Ag2SbBr6 in Pnnm by r2SCAN+rVV10 → interband ε2 (3 eV) 1.2, interband ε2 (5 eV) 4.7